When the (110) surface of rock-salt SnSe [Fm-3m] (6.3 Å film) is calculated with WC (remark: doubtful: it includes the strain energy of another functional's geometry), the surface energy is 0.56 J/m2.
When a (110) slab of rocksalt strontium sulphide (16.9 Å thick) is calculated with SevenNet-0 (machine-learned potential), the surface energy is 0.77 J/m2.
We ran DFT (LDA) on a (001) slab of titanium mononitride (10.4 Å thick) and found that its surface energy is 1.69 J/m2.
When a (110) slab of cubic LAH [P4̄3m] (14.2 Å thick) is calculated with DFT (r2SCAN) (remark: doubtful: it includes the strain energy of another functional's geometry), the surface energy is 0.24 J/m2.
When a (110) slab of tetragonal ordered PbS₀.₅Se₀.₅ [P4/mmm] (6.0 Å thick) is calculated with WC (remark: doubtful: it includes the strain energy of another functional's geometry), the surface energy is 0.18 J/m2.
When a (010) slab of monoclinic MgSn₂O₃ [P2₁/m] (8.0 Å thick) is calculated with MACE-MPA-0 (machine-learned potential), the surface energy is 0.52 J/m2.
When a (112̄0) slab of trigonal Al₃N₂As [P3m1] (9.8 Å thick) is calculated with DFT-PBEsol, the surface energy is 0.55 J/m2.
When a (100) slab of monoclinic NbReSi₄ [C2/m] (15.8 Å thick) is calculated with DFT-PBEsol (remark: doubtful: it includes the strain energy of another functional's geometry), the surface energy is 2.38 J/m2.
When the (11-20) surface of Ni2PAs [P-6m2] (7.0 Å film) is calculated with MS2 (remark: doubtful: it includes the strain energy of another functional's geometry), the surface energy is 0.95 J/m2.
When a (001) slab of monoclinic cadmium metastannate [C2/m] (7.0 Å thick) is calculated with DFT-PBEsol, the surface energy is 0.96 J/m2.
We ran WC on the (11-20) surface of Mg2Zn2S3Se [P3m1] (3.9 Å film) and found that its surface energy is 0.47 J/m2.
When a (110) slab of frohbergite (iron ditelluride) (11.9 Å thick) is calculated with DFT (r2SCAN) (remark: doubtful: it includes the strain energy of another functional's geometry), the surface energy is 1.04 J/m2.